Computed values

Within PBE-D3(BJ), SiO₂ with the LAU topology at 245 K and 1 bar is found to have an E − E_quartz of 11.5 kJ/mol per T.